First-principles data

- Co₂RhSc₃ in #123: hybrid DFT (HSE06) theoretical band gap 0.0 eV
- YScAu2Ge2 in P3m1, (11-20) surface, 4.4 Å film: rMS-RPBEl density of states within about 0.2 eV of the Fermi energy 0.325 states/eV per atom
- Ru₂CeP₂ in #139, (100) slab, 6.0 Å thick film: DFT (r2SCAN) (remark: doubtful: the cell's symmetry or starting geometry may have kept it from a lower structure) surface energy per unit area 1.8 J/m²
- Zn₃AuPd₂ in #123, neutral Pd on the Au site (Pd_Au), 24 atoms/cell: r2SCAN+SOC density of states within about 0.4 eV of the Fermi energy 0.292 states/eV per atom
- MnPd₂Te₄ in #141, Sb at the Te position (Sb_Te), sublattice concentration 1/16: DFT (PBEsol) energy of substitution 0.2 eV
- NbTiSb in #129, (100) slab, 8.8 Å thick film: DFT (r2SCAN) density of states within about 0.2 eV of the Fermi energy 0.893 states/eV per atom
- AlCu₂Ti in #10, neutral Al on the Ti site (Al_Ti), 36 atoms per supercell, pure elements as reference: SOGGA (remark: doubtful: it includes the strain energy of another functional's geometry) defect formation energy -0.6 eV
- In3Ga2Sb5 in Cm, neutral Sb vacancy (next to 1 Ga and 3 In), 30-atom cell, from the pure elements: SOGGA (remark: doubtful: it includes the strain energy of another functional's geometry) defect formation energy 2.4 eV
- MoWNb₂, (110)-oriented film, around 9 Å in thickness: DFT (PBEsol) WF 4.6 eV
- Al₃Cu₂Pt₃ in #99, neutral Al on the Cu site (Al_Cu) (next to 8 Al and 4 Pt), 32 atoms/cell: HSEsol density of states within about 0.4 eV of the Fermi energy 0.291 states/eV per atom
- MgCN₂ (magnesium carbodiimide) in #166, (10-10) slab, 4.7 Å thick film: DFT (PBEsol) ionization energy 3.8 eV
- RbTaP2O8 in C2/m, N substituting for O (site 2 of 3), 1 in 24: hybrid DFT (HSE06) theoretical maximum bandgap in the neighbourhood of the Fermi energy 2.676 eV, theoretical energy gap between occupied and unoccupied states 2.676 eV, total spin moment per cell 1 μB, largest atomic spin magnetic moment 0.547 μB
- Ba3Rh3CuIr2Sn6 in F222: DFT (LDA) density of states within about 0.4 eV of the Fermi energy 0.547 states/eV per atom
- Rh₇Nb in #225, neutral Nb vacancy (V_Nb), 32 atoms/cell: hybrid DFT (HSE06) density of states within about 0.4 eV of the Fermi energy 0.750 states/eV per atom
- AlNaSe₂ in #122, (110) slab, 7.0 Å thick film: PBEsol+D3 ionization energy 5.3 eV
- Al₂In₂N₃P in #6, neutral In on the P site (In_P) (next to 2 Al and 2 In), 32 atoms/cell: hybrid DFT (HSE06) theoretical energy gap between occupied and unoccupied states 0.000 eV
- Al₄RhCoIr in #38: hybrid DFT (HSE06) average volume per atom 14 Å^3/atom
- TiHfN₂ in #166, (11-20) slab, 7.7 Å thick film: DFT (r2SCAN) WF 3.1 eV
- Ga₂InP₃ in #31, neutral Ga on the P site (Ga_P) (next to 4 Ga), 24 atoms/cell: DFT (r2SCAN) (remark: doubtful: the moment doesn't fit the electron count, so bands are partly filled on this k-mesh) total spin moment per cell 0.778 μB, largest atomic spin magnetic moment 0.121 μB
- InCu₂LaGe in #129, (100) slab, 8.5 Å thick film: DFT (PBEsol) theoretical band gap 0.0 eV
- Al₃BP₂As₂ in #25, neutral P on the B site (P_B), 72 atoms per supercell, pure elements as reference: MACE-MPA-0+D3(BJ) (machine-learned potential) defect formation energy 0.0 eV
- CrTi₃Zr₂N₆ in #38, neutral N vacancy (V_N) (site 5 of 6), 24 atoms per supercell, pure elements as reference: hybrid DFT (HSE06) (remark: doubtful: it includes the strain energy of another functional's geometry) defect formation energy 2.6 eV
- Rb2FeSe2O6 in R-3m, neutral O interstitial, 44-atom cell: DFT (r2SCAN) total spin moment per cell 18 μB, largest atomic spin magnetic moment 3.774 μB
- K₂H₆PbO₆ in #148, Se at the O position (Se_O), sublattice concentration 1/24: DFT (r2SCAN) theoretical energy gap between occupied and unoccupied states 1.571 eV